PBEsol predicts that a slab model of the (100) surface of Ga2Pt2Zn (about 14 Å thick (on the ordered crystal's own axes), with Sn for the outermost Ga) has a density of states N(E) averaged over approximately EF ± 0.2 eV of 0.288 states/eV per atom. r2SCAN gives Mn on the Ru site (site 4 of 4) in RhRu7 (P-6m2, no. 187) (3.57% Mn) a unit cell dimension a of 2.706 Å, a lattice parameter c of 17.13 Å, a ⟨d⟩ from the doped site to its 12 NNs of 2.683 Å and a ΔV/V (per-atom volumes) of -0.026 %. SevenNet-l3i5 (machine-learned potential) gives a neutral Al monovacancy (site 3 of 3) in Al3Ga2InP6 (P3m1, no. 156) (48-atom cell, from the pure elements) a defect formation enthalpy ΔHf of 3.73 eV. HSE06 predicts that Cl on the N site (next to 6 Hf) in CHf3N2Zr (R3m, no. 160) (1 in 8) has a density of states N(E) averaged over approximately EF ± 0.4 eV of 0.337 states/eV per atom.